According to r2SCAN, CdGaGeInN4 [P1] has a formation energy of -0.20 eV per atom.